Calculated properties

Formula  Theory  Remark  Dissociation energy (T = 0 K) [eV]
gas-phase dissociation ZrCp2Me⁺ → ZrCp2⁺ + CH3  ωB97M-V//ωB97X-D3(BJ)  not checked against measurements  2.44